DFT results

When a free-standing (111) film of 3 cation layers cut from polar orthorhombic (Pca21) ZrO2 (polar axis c, in-plane lattice relaxed, with areas as cut, bare, faces named by its polarization as cut) is calculated with HSE06 on r2SCAN+rVV10 geometries (remark: not checked against measurements; the film left that phase as it relaxed, and what it became depends on the search; the k-mesh can miss a band edge), the ionisation energy (polarization's positive face) is 8.14 eV, the ionisation energy (polarization's negative face) is 8.14 eV, the electron affinity (polarization's positive face) is 2.50 eV, the electron affinity (polarization's negative face) is 2.50 eV and the theoretical band gap (counting any surface states) is 5.64 eV. When a slab model of the tetragonal Hf0.5Zr0.5O2 (112) surface (P42/nmc, free-standing, 8 cation layers) (indices based on a 3.6 × 3.6 × 5.2 Å unit cell, alternating Hf/Zr layers, 1 substitution(s) of 2 F for one O per 37 Å² on each side) is calculated with r2SCAN+rVV10 (remark: not checked against measurements; the film left that phase as it relaxed, and what it became depends on the search; the k-mesh can miss a band edge), the ionisation energy (mean of both faces) is 8.18 eV, the electron affinity (mean of both faces) is 3.72 eV and the theoretical band gap (counting any surface states) is 4.45 eV. We ran one-shot HSE06 on r2SCAN+rVV10 orbitals and geometries on a freestanding (-111)-oriented monoclinic HfO2 (P21/c) thin film with a thickness of 5 cation layers (4 O removed per 44 Å² of each surface, with 2 F added in place of each) (remark: not checked against measurements; the k-mesh can miss a band edge) and found that its ionisation energy (mean of both faces) is 10.74 eV, its electron affinity (mean of both faces) is 4.79 eV and its theoretical band gap (counting any surface states) is 5.95 eV.